formula & symmetry & system & theory & remark & result \\
\hline
PdNi5 & P2/m & (001) surface, 12.2 Å film & r2SCAN meta-GGA & - & density of electronic states g(E) within roughly 0.2 eV on either side of the Fermi level 1.199 states/eV per atom; spin polarization around the Fermi energy -75.57 %; maximum atom-resolved spin moment 0.866 μ_B \\
monoclinic Nb4Ta2C3 & C2/m, no. 12 & - & DFT-LDA & - & density of electronic states g(E) within roughly 0.2 eV on either side of the Fermi level 0.387 states/eV per atom; Voigt–Reuss–Hill shear modulus 94.84 GPa; VRH Young's modulus 253.2 GPa \\
trigonal Sn2GePb & P3m1, no. 156 & (11-20) surface plane, t_film = 6.7 Å & GGA-PBEsol & - & density of electronic states g(E) within roughly 0.2 eV on either side of the Fermi level 0.550 states/eV per atom \\
trigonal Zr3CN2 & P-3m1, no. 164 & (10-10) surface plane, t_film = 11.4 Å & GGA-PBE & doubtful & density of electronic states g(E) within roughly 0.2 eV on either side of the Fermi level 0.337 states/eV per atom \\
Ru2CoNi & Pmmm & (110) surface, 6.3 Å film & r2SCAN meta-GGA & - & density of electronic states g(E) within roughly 0.2 eV on either side of the Fermi level 1.048 states/eV per atom; spin polarization around the Fermi energy 12.01 %; maximum atom-resolved spin moment 1.786 μ_B \\
trigonal TaTiC & P3m1, no. 156 & (11-20) surface plane, t_film = 9.2 Å & r2SCAN meta-GGA & - & density of electronic states g(E) within roughly 0.2 eV on either side of the Fermi level 0.693 states/eV per atom \\
monoclinic CoFe4 & C2/c, no. 15 & - & GGA-PBEsol & - & density of electronic states g(E) within roughly 0.2 eV on either side of the Fermi level 1.304 states/eV per atom \\
pyrite-type SiP2 & Pa-3 & (001) surface, 8.5 Å film & GGA-PBEsol & - & density of electronic states g(E) within roughly 0.2 eV on either side of the Fermi level 0.090 states/eV per atom \\